Simulation summary

crystal; symmetry; case; method; conduction band minimum below the vacuum level [eV]
Na2TiO3; -; film, in (001) orientation,, approximately 8 Å thick, with Ag on the outermost Na sites; DFT-r2SCAN; 3.46
LiRhS2; P-3m1; (10-10) facet, thickness t = 12.4 Å; DFT-r2SCAN; 5.07
YSeO3F; P21/m; (010) facet, thickness t = 14.0 Å; DFT-PBEsol; 2.91
ScWN3; P21/m; (010) facet, thickness t = 6.9 Å; DFT-PBEsol; 3.16